Relaxed structures from a DFT study of CH3CNHCH3 adsorbed on Co/Si-terminated CoSi2(110)

They can include metastable forms and reference structures, such as a clean host or a free molecule. Learned potentials proposed many of the starting structures, and made any amorphous part.

A slab (C3Co30H7NSi60), relaxed in rev-vdW-DF2 with the first 54 atoms held:
101
Lattice="11.3475 0 0 -3.7825 10.6985 0 0 0 25" pbc="T T F"
Co 0 0 6
Si 6.935 0.446 6
Si 9.456 1.337 6
Co 5.043 1.783 6
Si 0.63 2.229 6
Si 3.152 3.12 6
Co -1.261 3.566 6
Si 5.674 4.012 6
Si 8.195 4.904 6
Co 3.783 5.349 6
Si -0.63 5.795 6
Si 1.891 6.687 6
Co -2.522 7.132 6
Si 4.413 7.578 6
Si 6.935 8.47 6
Co 2.522 8.915 6
Si -1.891 9.361 6
Si 0.63 10.253 6
Si 1.261 0.446 7.891
Co 8.195 0.892 7.891
Si 3.783 1.337 7.891
Si 6.304 2.229 7.891
Co 1.891 2.675 7.891
Si 8.826 3.12 7.891
Si 0 4.012 7.891
Co 6.935 4.458 7.891
Si 2.522 4.904 7.891
Si 5.043 5.795 7.891
Co 0.63 6.241 7.891
Si 7.565 6.687 7.891
Si -1.261 7.578 7.891
Co 5.674 8.024 7.891
Si 1.261 8.47 7.891
Si 3.782 9.361 7.891
Co -0.63 9.807 7.891
Si 6.304 10.253 7.891
Co 0 0 9.783
Si 6.935 0.446 9.783
Si 9.456 1.337 9.783
Co 5.043 1.783 9.783
Si 0.63 2.229 9.783
Si 3.152 3.12 9.783
Co -1.261 3.566 9.783
Si 5.674 4.012 9.783
Si 8.195 4.904 9.783
Co 3.783 5.349 9.783
Si -0.63 5.795 9.783
Si 1.891 6.687 9.783
Co -2.522 7.132 9.783
Si 4.413 7.578 9.783
Si 6.935 8.47 9.783
Co 2.522 8.915 9.783
Si -1.891 9.361 9.783
Si 0.63 10.253 9.783
Co 8.202 0.878 11.601
Co 6.94 4.441 11.621
Co 5.633 8.042 11.604
Co -0.624 9.798 11.608
Si 1.246 0.419 11.701
Si 3.803 1.332 11.69
Si 6.305 2.204 11.696
Co 1.89 2.656 11.674
Si 8.831 3.103 11.686
Si 0 4.013 11.684
Si 2.534 4.875 11.666
Si 5.052 5.788 11.659
Si 7.529 6.692 11.671
Si -1.29 7.59 11.698
Si 6.311 10.25 11.698
Co 0.672 6.278 11.782
Si 1.297 8.504 11.758
Si 3.718 9.379 11.77
Si -0.778 5.748 13.434
Si 0.569 2.198 13.493
Si 3.231 3.126 13.516
Si 5.692 3.985 13.53
Co 3.805 5.347 13.514
Co 8.737 7.154 13.535
Si 4.455 7.562 13.488
Si -1.877 9.387 13.534
Si 0.482 10.284 13.539
Si 7.076 0.533 13.582
Si 9.408 1.296 13.586
Co 5.08 1.726 13.583
Co 10.059 3.543 13.551
Si 8.133 4.896 13.564
Si 6.798 8.445 13.594
Co 7.55 10.661 13.571
Si 1.955 6.672 13.672
Co 2.456 9.07 13.782
C 1.604 7.841 15.136
H -0.521 7.58 15.408
H 3.604 7.862 15.69
N 2.758 8.453 15.684
C 0.358 7.911 15.974
H 0.139 8.92 16.356
H 1.974 10.149 16.665
H 0.473 7.231 16.838
C 2.71 9.356 16.842
H 3.701 9.815 16.948
H 2.454 8.806 17.762

A slab (C3Co30H7NSi60), relaxed in rev-vdW-DF2 with the first 54 atoms held:
101
Lattice="11.3475 0 0 -3.7825 10.6985 0 0 0 25" pbc="T T F"
Co 0 0 6
Si 6.935 0.446 6
Si 9.456 1.337 6
Co 5.043 1.783 6
Si 0.63 2.229 6
Si 3.152 3.12 6
Co -1.261 3.566 6
Si 5.674 4.012 6
Si 8.195 4.904 6
Co 3.783 5.349 6
Si -0.63 5.795 6
Si 1.891 6.687 6
Co -2.522 7.132 6
Si 4.413 7.578 6
Si 6.935 8.47 6
Co 2.522 8.915 6
Si -1.891 9.361 6
Si 0.63 10.253 6
Si 1.261 0.446 7.891
Co 8.195 0.892 7.891
Si 3.783 1.337 7.891
Si 6.304 2.229 7.891
Co 1.891 2.675 7.891
Si 8.826 3.12 7.891
Si 0 4.012 7.891
Co 6.935 4.458 7.891
Si 2.522 4.904 7.891
Si 5.043 5.795 7.891
Co 0.63 6.241 7.891
Si 7.565 6.687 7.891
Si -1.261 7.578 7.891
Co 5.674 8.024 7.891
Si 1.261 8.47 7.891
Si 3.782 9.361 7.891
Co -0.63 9.807 7.891
Si 6.304 10.253 7.891
Co 0 0 9.783
Si 6.935 0.446 9.783
Si 9.456 1.337 9.783
Co 5.043 1.783 9.783
Si 0.63 2.229 9.783
Si 3.152 3.12 9.783
Co -1.261 3.566 9.783
Si 5.674 4.012 9.783
Si 8.195 4.904 9.783
Co 3.783 5.349 9.783
Si -0.63 5.795 9.783
Si 1.891 6.687 9.783
Co -2.522 7.132 9.783
Si 4.413 7.578 9.783
Si 6.935 8.47 9.783
Co 2.522 8.915 9.783
Si -1.891 9.361 9.783
Si 0.63 10.253 9.783
Co 1.885 2.645 11.611
Co 0.641 6.239 11.614
Co -0.655 9.82 11.608
Co 8.217 0.889 11.655
Si 3.789 1.334 11.702
Si 6.298 2.21 11.694
Si 8.84 3.123 11.688
Si -0.001 4.012 11.682
Co 6.925 4.452 11.672
Si 2.519 4.879 11.683
Si 5.033 5.797 11.684
Si 7.58 6.676 11.679
Si -1.256 7.579 11.679
Co 5.682 8.046 11.716
Si 1.244 8.482 11.689
Si 3.761 9.374 11.694
Si 6.343 10.283 11.745
Si 1.215 0.425 11.771
Si 6.928 0.458 13.532
Si 0.677 2.282 13.535
Si 5.61 3.985 13.497
Si 8.248 4.92 13.504
Co 3.753 5.326 13.547
Si -0.578 5.797 13.54
Co -2.489 7.13 13.545
Si 4.286 7.534 13.463
Si 7.054 8.489 13.467
Si 9.455 1.351 13.558
Co 5.029 1.76 13.569
Si 3.089 3.085 13.572
Co -1.246 3.564 13.552
Si 1.833 6.676 13.56
Co 2.484 8.936 13.555
Si -1.806 9.361 13.577
Si 0.541 10.223 13.579
Co 0.008 0.008 13.805
H 5.084 9.997 15.551
C 0.163 0.04 15.719
H 2.275 0.461 15.921
H 5.824 8.459 16.071
H 1.212 1.81 16.295
C 1.322 0.718 16.404
C 5.642 9.508 16.36
N 6.894 10.206 16.601
H 5.045 9.524 17.281
H 1.388 0.479 17.482
H 7.158 10.276 17.589

A slab (C3Co30H7NSi60), relaxed in rev-vdW-DF2 with the first 54 atoms held:
101
Lattice="11.3475 0 0 -3.7825 10.6985 0 0 0 25" pbc="T T F"
Co 0 0 6
Si 6.935 0.446 6
Si 9.456 1.337 6
Co 5.043 1.783 6
Si 0.63 2.229 6
Si 3.152 3.12 6
Co -1.261 3.566 6
Si 5.674 4.012 6
Si 8.195 4.904 6
Co 3.783 5.349 6
Si -0.63 5.795 6
Si 1.891 6.687 6
Co -2.522 7.132 6
Si 4.413 7.578 6
Si 6.935 8.47 6
Co 2.522 8.915 6
Si -1.891 9.361 6
Si 0.63 10.253 6
Si 1.261 0.446 7.891
Co 8.195 0.892 7.891
Si 3.783 1.337 7.891
Si 6.304 2.229 7.891
Co 1.891 2.675 7.891
Si 8.826 3.12 7.891
Si 0 4.012 7.891
Co 6.935 4.458 7.891
Si 2.522 4.904 7.891
Si 5.043 5.795 7.891
Co 0.63 6.241 7.891
Si 7.565 6.687 7.891
Si -1.261 7.578 7.891
Co 5.674 8.024 7.891
Si 1.261 8.47 7.891
Si 3.782 9.361 7.891
Co -0.63 9.807 7.891
Si 6.304 10.253 7.891
Co 0 0 9.783
Si 6.935 0.446 9.783
Si 9.456 1.337 9.783
Co 5.043 1.783 9.783
Si 0.63 2.229 9.783
Si 3.152 3.12 9.783
Co -1.261 3.566 9.783
Si 5.674 4.012 9.783
Si 8.195 4.904 9.783
Co 3.783 5.349 9.783
Si -0.63 5.795 9.783
Si 1.891 6.687 9.783
Co -2.522 7.132 9.783
Si 4.413 7.578 9.783
Si 6.935 8.47 9.783
Co 2.522 8.915 9.783
Si -1.891 9.361 9.783
Si 0.63 10.253 9.783
Co 8.212 0.933 11.606
Co 6.89 4.414 11.599
Co 0.692 6.28 11.61
Co -0.719 9.804 11.639
Si 3.767 1.303 11.693
Si 6.27 2.197 11.712
Co 1.865 2.648 11.706
Si 8.826 3.173 11.666
Si 0.014 4.063 11.686
Si 2.536 4.897 11.693
Si 5.047 5.805 11.701
Si 7.574 6.598 11.655
Si -1.232 7.556 11.675
Co 5.701 8.03 11.683
Si 1.248 8.535 11.705
Si 3.792 9.4 11.717
Si 6.277 10.257 11.659
Si 1.165 0.414 11.781
Si 9.384 1.564 13.531
Si 0.479 2.226 13.525
Si 3.242 3.106 13.517
Co 3.788 5.38 13.523
Co -2.353 6.82 13.506
Si 7.143 8.184 13.502
Si 7.129 0.595 13.628
Co 5.05 1.626 13.585
Co -1.306 3.816 13.551
Si 5.659 3.956 13.575
Si 7.955 4.786 13.608
Si 1.964 6.83 13.59
Si 4.404 7.763 13.639
Si -1.935 9.23 13.606
Co 2.435 9.16 13.568
Si 0.353 10.183 13.637
Co 7.32 10.628 13.633
Si -0.271 5.89 13.681
C 5.867 8.258 14.923
H 5.124 10.21 15.097
N 6.052 9.746 15.155
H 5.799 6.329 15.852
C 5.895 7.381 16.159
C 6.673 10.126 16.446
H 10.501 0.524 16.49
H 7.696 9.729 16.497
H 6.836 7.471 16.724
H 5.052 7.604 16.836
H 6.093 9.751 17.303

A slab (C3Co30H7NSi60), relaxed in rev-vdW-DF2 with the first 54 atoms held:
101
Lattice="11.3475 0 0 -3.7825 10.6985 0 0 0 25" pbc="T T F"
Co 0 0 6
Si 6.935 0.446 6
Si 9.456 1.337 6
Co 5.043 1.783 6
Si 0.63 2.229 6
Si 3.152 3.12 6
Co -1.261 3.566 6
Si 5.674 4.012 6
Si 8.195 4.904 6
Co 3.783 5.349 6
Si -0.63 5.795 6
Si 1.891 6.687 6
Co -2.522 7.132 6
Si 4.413 7.578 6
Si 6.935 8.47 6
Co 2.522 8.915 6
Si -1.891 9.361 6
Si 0.63 10.253 6
Si 1.261 0.446 7.891
Co 8.195 0.892 7.891
Si 3.783 1.337 7.891
Si 6.304 2.229 7.891
Co 1.891 2.675 7.891
Si 8.826 3.12 7.891
Si 0 4.012 7.891
Co 6.935 4.458 7.891
Si 2.522 4.904 7.891
Si 5.043 5.795 7.891
Co 0.63 6.241 7.891
Si 7.565 6.687 7.891
Si -1.261 7.578 7.891
Co 5.674 8.024 7.891
Si 1.261 8.47 7.891
Si 3.782 9.361 7.891
Co -0.63 9.807 7.891
Si 6.304 10.253 7.891
Co 0 0 9.783
Si 6.935 0.446 9.783
Si 9.456 1.337 9.783
Co 5.043 1.783 9.783
Si 0.63 2.229 9.783
Si 3.152 3.12 9.783
Co -1.261 3.566 9.783
Si 5.674 4.012 9.783
Si 8.195 4.904 9.783
Co 3.783 5.349 9.783
Si -0.63 5.795 9.783
Si 1.891 6.687 9.783
Co -2.522 7.132 9.783
Si 4.413 7.578 9.783
Si 6.935 8.47 9.783
Co 2.522 8.915 9.783
Si -1.891 9.361 9.783
Si 0.63 10.253 9.783
Co 1.896 2.658 11.616
Si 0.05 4.042 11.623
Co 0.634 6.275 11.603
Co -0.633 9.793 11.619
Si 1.259 0.433 11.686
Co 8.23 0.929 11.738
Si 3.779 1.325 11.689
Si 6.286 2.204 11.686
Si 8.889 3.14 11.732
Co 6.935 4.439 11.734
Si 2.507 4.9 11.675
Si 5.022 5.802 11.678
Si 7.562 6.69 11.673
Si -1.279 7.562 11.702
Co 5.662 8.016 11.665
Si 1.27 8.484 11.699
Si 3.771 9.376 11.696
Si 6.313 10.23 11.673
Si 5.458 3.967 13.38
Si 6.865 0.426 13.497
Si 8.252 4.844 13.547
Co 3.713 5.356 13.541
Si 4.363 7.569 13.502
Si 6.976 8.453 13.546
Si -1.9 9.333 13.519
Si 0.552 10.216 13.55
Co 7.56 10.681 13.531
Co 5.004 1.754 13.578
Si 0.692 2.178 13.551
Si 3.062 3.088 13.581
Co -1.082 3.643 13.562
Si -0.555 5.821 13.567
Si 1.816 6.687 13.554
Co 8.817 7.069 13.567
Co 2.496 8.92 13.578
Si 9.472 1.324 13.671
H 7.178 2.896 14.768
C 9.261 2.701 14.99
N 7.991 3.499 15.052
H -0.523 1.849 16.185
H 6.68 4.676 16.187
C 9.934 2.476 16.328
C 7.635 4.152 16.335
H 8.406 4.888 16.596
H -1.08 3.415 16.8
H 9.271 1.947 17.037
H 7.528 3.414 17.14

A slab (C3Co30H7NSi60), relaxed in rev-vdW-DF2 with the first 54 atoms held:
101
Lattice="11.3475 0 0 -3.7825 10.6985 0 0 0 25" pbc="T T F"
Co 0 0 6
Si 6.935 0.446 6
Si 9.456 1.337 6
Co 5.043 1.783 6
Si 0.63 2.229 6
Si 3.152 3.12 6
Co -1.261 3.566 6
Si 5.674 4.012 6
Si 8.195 4.904 6
Co 3.783 5.349 6
Si -0.63 5.795 6
Si 1.891 6.687 6
Co -2.522 7.132 6
Si 4.413 7.578 6
Si 6.935 8.47 6
Co 2.522 8.915 6
Si -1.891 9.361 6
Si 0.63 10.253 6
Si 1.261 0.446 7.891
Co 8.195 0.892 7.891
Si 3.783 1.337 7.891
Si 6.304 2.229 7.891
Co 1.891 2.675 7.891
Si 8.826 3.12 7.891
Si 0 4.012 7.891
Co 6.935 4.458 7.891
Si 2.522 4.904 7.891
Si 5.043 5.795 7.891
Co 0.63 6.241 7.891
Si 7.565 6.687 7.891
Si -1.261 7.578 7.891
Co 5.674 8.024 7.891
Si 1.261 8.47 7.891
Si 3.782 9.361 7.891
Co -0.63 9.807 7.891
Si 6.304 10.253 7.891
Co 0 0 9.783
Si 6.935 0.446 9.783
Si 9.456 1.337 9.783
Co 5.043 1.783 9.783
Si 0.63 2.229 9.783
Si 3.152 3.12 9.783
Co -1.261 3.566 9.783
Si 5.674 4.012 9.783
Si 8.195 4.904 9.783
Co 3.783 5.349 9.783
Si -0.63 5.795 9.783
Si 1.891 6.687 9.783
Co -2.522 7.132 9.783
Si 4.413 7.578 9.783
Si 6.935 8.47 9.783
Co 2.522 8.915 9.783
Si -1.891 9.361 9.783
Si 0.63 10.253 9.783
Co 1.865 2.67 11.607
Co 6.949 4.464 11.599
Co 0.646 6.237 11.62
Si 1.258 0.444 11.68
Co 8.175 0.889 11.693
Si 3.766 1.356 11.686
Si 6.292 2.246 11.721
Si 8.835 3.119 11.719
Si -0.01 4.015 11.691
Si 2.531 4.883 11.694
Si 5.042 5.764 11.691
Si 7.595 6.681 11.698
Si -1.249 7.575 11.69
Co 5.671 8.004 11.671
Si 1.256 8.465 11.668
Si 3.782 9.364 11.7
Co -0.612 9.815 11.655
Si 6.292 10.258 11.704
Co 4.94 1.924 13.547
Si 8.157 4.898 13.545
Si 4.33 7.492 13.488
Si 7.015 8.469 13.467
Co 2.478 8.875 13.508
Si -1.86 9.358 13.544
Co -3.744 10.694 13.531
Si 6.862 0.463 13.601
Si 9.458 1.374 13.578
Si 0.619 2.25 13.579
Si 2.941 3.067 13.608
Co -1.239 3.64 13.551
Si 5.809 4.082 13.561
Co 3.804 5.227 13.572
Si -0.538 5.836 13.565
Si 1.901 6.629 13.562
Co -2.473 7.115 13.573
Si 0.65 10.335 13.578
C 8.04 0.94 15.089
H 7.053 2.712 15.318
H 5.05 9.628 15.352
N 7.615 2.038 15.853
C 4.8 10.509 15.955
H 9.453 3.042 16.226
H 9.496 0.107 16.495
H 4.034 10.217 16.695
C 8.54 2.69 16.762
H 8.044 3.561 17.21
H 8.854 2.011 17.565
